crystal, symmetry, case, method, remark, result
tetragonal TaMoCo6, "P4/mmm, no. 123", +4.5% biaxial strain in the (001) plane, GGA-PBE, -, unit-cell parameter a 3.772 Å; unit cell dimension c 6.918 Å; volumetric mass density 10.64 g/cm^3; mean nearest-neighbour distance 2.541 Å; minimum first-shell coordination distance d_min of Ta 2.595 Å; longest Ta bond length in the first coordination shell 2.667 Å
hexagonal Rb3Sb, "P63/mmc, no. 194", -, MACE-MPA-0 (machine-learned potential), without LO-TO splitting, ω_max(Γ) 85 1/cm
rhombohedral ScCu3Se3, "R-3, no. 148", +1.5% biaxial strain in the (0001) plane, r²SCAN, -, electron effective mass m* 1.12 m_0
Th2Sn3Bi3, R-3m, -1.5% uniaxial strain along [0001], r²SCAN, -, volume 28.5 A^3/atom
monoclinic Pb3SnO4, "Pm, no. 6", +2% biaxial strain in the (001) plane, HSE06@PBE, -, calculated minimum direct band gap 2.435 eV
rhombohedral CdZn2Al2O6, "R3m, no. 160", -, SevenNet-0 (machine-learned potential), -, volume 11.5 A^3/atom
orthorhombic Sc2Fe7P4, "Pmn21, no. 31", -, GGA-PBE, -, unit-cell parameter a 3.644 Å; cell parameter along the b axis 9.094 Å; unit cell dimension c 9.815 Å
orthorhombic TaWMoP3, "Amm2, no. 38", -, GGA-PBEsol, -, D(E) averaged from about 0.2 eV below to about 0.2 eV above EF 0.427 states/eV per atom